Calculated properties

Within PET-OMat-S (machine-learned potential), TiO2 [P6222] (on the lattice of GeO2) (remark: without LO-TO splitting) is found to have a highest optical phonon frequency at Γ of 1093 1/cm. In experiments on unstrained TiO2 (rutile, P42/mnm), the highest zone-centre phonon is 826 cm⁻¹ (Raman-active B2g mode).
A sheet of BiSbTe3 was studied in HSE06@PBE (remark: doubtful), where its ionization energy equals 5.29 eV.